## clean (2 × 1) Si(001) surface, band of the symmetric B-H stretch of BH2 bonded to Si (one mode per cell) at the reacting site after the step BH3(g) → BH2* + H* (at the two atoms of one dimer (bare Si and bare Si)), A_cell = 2.4 nm²
rev-vdW-DF2 results
remark: not checked against measurements; the product may have lower forms
infrared intensity per cell for polarization perpendicular to the surface: 25 km/mol